Computed values

DD-r²SCAN gives Ge at an interstitial site (Ge<sub>i</sub>) in silicon-I (M<sub>tot</sub> = 1 μ_B at q = +1, M<sub>tot</sub> = 0 μ_B at q = 0, metastable state at q = +1) (remark: one charge is never the lowest (negative U); such values missed their lab check) an E<sub>em</sub> for electron capture at q = +1 (vertical, if radiative) of 0.49 eV, a vertical excitation energy from the defect level to the CBM, initial charge state 0 of 1.08 eV, a classical (Franck-Condon) emission energy for radiative hole capture at charge 0 of 0.07 eV and a Franck-Condon photoionization energy for hole release from charge +1 of 0.66 eV.
r²SCAN on HSE06 geometries gives substitutional C on the O site (CO) in wurtzite zinc(II) oxide (charge +1, spin 3/2, about C3v symmetry, nucleus: C with 4 Zn at 2.14 to 2.17 Å, part of the defect and with the most spin) (remark: this charge is never the stable one) a spin density integrated over the atom's Voronoi cell of 1.876 electrons.
HSE06 on r²SCAN+rVV10 geometries predicts that h-BN-like Al<sub>0.67</sub>Sc<sub>0.33</sub>N with 16.7% B substitution on the cation sublattice, layers constrained to be planar (Al<sub>24</sub>Sc<sub>16</sub>B<sub>8</sub>N<sub>48</sub> SQS supercell, one configuration, coherent with wurtzite (0001) at -3% biaxial strain) (remark: this method missed its lab check) has a calculated energy band gap (counting any defect levels) of 3.57 eV.
r²SCAN ΔSCF on r²SCAN+rVV10 geometries predicts that a C atom (bonded to 2 H, C and S) of intact adsorbed EtSH on Rh(111) (clean surface) (coverage 1.01 × 10¹⁴ cm⁻²) (remark: its lab check passed, but had no case like this; at best metastable, as a reacted form is lower) has a binding energy of the C 1s photoemission line (zero at the Fermi level, calibrated using one measured line) of 285.04 eV.
r²SCAN on r²SCAN+rVV10 geometries predicts that a surface O atom (bonded to H and Si, and to Hf of the adsorbate; 0.1 Å above the adsorbate-free surface's top heavy atom) beside the adsorbed product of the step O-Hf(NEtMe)2(OH)* + H2O → O-Hf(NEtMe)(OH)2* + HNEtMe (earlier: Hf(NEtMe)4 binds at O-H and loses NEtMe as HNEtMe, then H2O replaces the grafted group's NEtMe with OH, releasing HNEtMe) on α-cristobalite SiO<sub>2</sub>(101) with 4.9 Q³ silanols/nm² (coverage 0.61 × 10¹⁴ cm⁻²) (remark: the product may have lower forms) has a ground-state partial charge on O from Bader analysis of -1.45 e and a final-state partial charge on O from Bader analysis, including the charge of the core hole of -1.02 e.
ωB97M-V//ωB97X-D3(BJ) predicts that the gas-phase dissociation WOBr2⁺ → WOBr + Br⁺ (remark: not checked against measurements) has a dissociation energy (T = 0 K) of 7.07 eV.
LAK on r²SCAN geometries predicts that a Zn atom (neighbours O at 2.02, 2.04, 2.08, 2.13, 2.35 and 2.36 Å; nearest metal Zn at 2.71 Å; 2.47 Å from the defect) at interstitial H (charge +1; as a hydroxyl; nearest metals Zn at 2.4 Å, Zn at 2.4 Å, Zn at 2.5 Å, Zn at 2.7 Å and Zn at 2.8 Å) in amorphous 1:1:4 indium-gallium-zinc oxide (remark: such values missed their lab check; a learned potential made the glass) has a nuclear quadrupole coupling constant C_Q of ⁶⁷Zn of -17.3 MHz and an electric field gradient asymmetry parameter of 0.24.
r²SCAN+rVV10 gives Ni single atom + V_S(top) in free-standing 1T-TiS<sub>2</sub> monolayer (relaxed adsorption geometry, approach from above) (remark: the spin state depends on the k-mesh) a Hirshfeld moment on Ni of 0.05 Bohr magnetons and a total spin moment of the cell of 1.3 Bohr magnetons.
scalar-relativistic ωB97M-V gives an isolated pair of neutral P and Xe atoms (lowest electronic state found, relative to the separate atoms) (remark: not checked against measurements) an interaction potential at an internuclear distance of 2 Å of 3.895 eV, an interaction potential at an internuclear distance of 2.2 Å of 2.138 eV, an interaction potential at an internuclear distance of 2.4 Å of 1.446 eV, an interaction potential at an internuclear distance of 2.6 Å of 1.231 eV, an interaction potential at an internuclear distance of 2.8 Å of 0.712 eV and an interaction potential at an internuclear distance of 3 Å of 0.377 eV.
r2SCAN gives wurtzite Ga<sub>0.75</sub>Sc<sub>0.25</sub>N with 16.7% Lu on the cation sublattice (fully relaxed Ga<sub>28</sub>Sc<sub>12</sub>Lu<sub>8</sub>N<sub>48</sub> supercell, one special quasi-random structure) (remark: the same calculation in r2SCAN+rVV10 missed its lab check) an ε<sub>∞</sub>,⊥ of 5.83 and an ε<sub>zz</sub>^∞ (z ∥ c) of 6.00.
optB88-vdW//rev-vdW-DF2 gives C<sub>2</sub>H<sub>5</sub>* on Co/Si-terminated CoSi(100) (remark: the same calculation in rev-vdW-DF2 missed its lab check) an E<sub>form</sub> using CH<sub>4</sub> gas and H<sub>2</sub> gas as references of 0.75 eV.
PBEsol + Landauer transport predicts that the CsCl-type NiAl(110) / about 10 Å of melt-quenched Ti2ON / CsCl-type NiAl(110) junction (ground state among 3 small samples only, first-named layer at the bottom, close-packed rows parallel across the stack) (remark: the same calculation in r2SCAN missed its lab check on sharp joins of pure metals; a learned potential made the glass; its magnetic state is unsure) has an AR_↑ of 7.96 fΩ m² and a spin-down specific resistance of 7.96 fΩ m².